formula, space group, case, theory, remark, result, observed
rhombohedral YScSe₂, R3m, -, r²SCAN, -, density 5.43 g/cm³; energy above competing phases 13 meV/atom; cohesive energy 5.21 eV/atom; states at Fermi level 0.25 per eV per atom, -
Zn11Fe6Ti6O32, R3, -, r2SCAN+U, -, bulk modulus 171 GPa, -
Mg14Rh6IrCu21, P1, -, r²SCAN, -, volume 14.5 Å³/atom, -
tetragonal SrCu₂MnN₂(203) surface, P4/nmm, -, r²SCAN, perhaps lowered by a distortion, surface energy 1.23 J/m2, -
monoclinic Ca₃ZnO₄, P2/m, -, HSE06, -, calculated band gap 4.36 eV, -
orthorhombic Cs₂ZnTe₂, Ibam, -, r2SCAN+rVV10, -, mean surface energy of the equilibrium shape 0.24 J/m²; share of the equilibrium shape on its main form of face 30 %; flatness of the equilibrium shape 1.21; elongation of the equilibrium shape 1.44; sphericity of the equilibrium shape 0.89; formation energy of a 5 nm particle -0.997 eV per atom, -
Li3Ag2AuGa6O12, C2/m, -, r²SCAN, -, formation energy -1.79 eV/atom, -
KSr2Cr4P4, P4/nmm, -, r2SCAN+rVV10, -, magnetic moment 0.00 μB/atom, -
hexagonal Ca₂CuGa₂As₃, P-6m2, -, r2SCAN+rVV10, -, density 4.87 g/cm³; energy above competing phases 11 meV/atom; cohesive energy 3.81 eV/atom, -
rhombohedral germanium monotelluride (GeTe), R-3m, -, the RPA on formation and cohesion (on r2SCAN's orbitals), -, formation energy by the RPA -0.03 eV per atom; cohesive energy by the RPA 3.07 eV per atom, "GeTe (R3m): formation enthalpy -33.5 kJ/mol, cohesive energy 589 kJ/mol (heats of formation)"
orthorhombic SrY₂Ge₂Te, Pmmn, -, r²SCAN, -, density 5.46 g/cm³; cohesive energy 4.50 eV/atom; states at Fermi level 0.429 per eV per atom, -
monoclinic Ag₃Co₃TiO₈, P2/m, -, r2SCAN+U+rVV10, -, calculated least direct gap 1.85 eV, -
D022 tantalum trialuminide(101) surface, -, -, r²SCAN, -, surface energy 2.04 J/m2, -
tetragonal Pb₃O₂(OH)₂·H₂O, P4₂/nmc, -, HSE06, -, calculated least direct gap 4.04 eV, -
monoclinic Sr₅Si₂N₆(20-1) surface, C2/m, -, r²SCAN, -, surface energy 0.91 J/m2, -
monoclinic Ga₇Se₁₀, C2, -, r2SCAN+rVV10, -, bulk modulus 37 GPa, -
orthorhombic Zr₅Ti₄N₁₀, Cmc2₁, -, r²SCAN, -, formation energy -1.79 eV/atom, -
trigonal LuMg₂AuO₄, P-3m1, -, HSEsol, -, formation energy -2.57 eV/atom, -
Zr2IrAu3, Amm2, (010) surface, r²SCAN, -, surface energy 1.39 J/m2, -
BaSc35As25S10, Pmmm, -, r²SCAN, -, volume 20.3 Å³/atom, -
trigonal RbTl₃V₂O₇, P3m1, -, r²SCAN, -, density 6.29 g/cm³; energy above competing phases -12 meV/atom; cohesive energy 4.80 eV/atom, -
cubic PrRhTe(210) surface, F-43m, -, r²SCAN, -, surface energy 0.95 J/m2, -
monoclinic Hg₂Cd₅Zn₂Te₃Se₆, C2, -, r2SCAN+rVV10, -, volume 28.8 Å³/atom, -
orthorhombic dicalcium ruthenate (Ca₂RuO₄), Pbca, "bands: r2scan, kelvin: 600", "r2SCAN+DMFT on the frontier bands at 600 K, paramagnetic", -, paramagnet's gap by DMFT on the frontier bands 1.8 eV; paramagnet's lasting local moment along one axis by DMFT on the frontier bands 2 μB, -